Calculated properties

At the DD-PBE0 on HSE06 geometries level, a substitutional magnesium atom neighboring a substitutional silicon atom in C (Fd-3m) (charge -1, spin 1/2, about Cs symmetry, nucleus: C with 4 C at 1.55 to 1.58 Å, 2.56 Å from the atom with the most spin, mean of 2 alike) shows a ¹³C isotropic hyperfine parameter a_iso of 17.1 MHz, a b(¹³C) (where A∥ = a + 2b) of 1.49 MHz and a spin-up minus spin-down electron count in the atom's Voronoi cell of 0.012 electrons.
At the DFT-HSE06 level, the ruthenium interstitial in 4H-SiC (4H polytype, charge +1, spin 1/2, about Cs symmetry, nucleus: C with 4 Si at 1.86 to 1.98 Å and 1 Ru at 2.35 Å, 2.35 Å from the atom with the most spin) (remark: rough, as it's sensitive to the k-mesh) shows a ¹³C isotropic hyperfine parameter a_iso of 34.1 MHz and a b(¹³C) (where A∥ = a + 2b) of 5.63 MHz.